DFT results

With PBEsol (partly with r2SCAN force constants) + T-matrix and Boltzmann transport, we obtain for Fe on C's site in 3C-SiC [F-43m] (neutral, Fe relaxed off the site, like an interstitial beside a vacancy, 1e20 defects/cm³) (remark: the same calculation in r2SCAN missed its lab check; may not be converged in the phonon mesh; from a small supercell, whose images affect the defect strongly; rough, as a distortion around the defect is nearly unstable) a lattice thermal conductivity at 300 K (free paths limited by boundaries to 20 nm) of 26.3 W/(m K), a lattice thermal conductivity at 300 K (free paths limited by boundaries to 100 nm) of 52.2 W/(m K) and a lattice thermal conductivity at 300 K (free paths limited by boundaries to 1000 nm) of 82.6 W/(m K).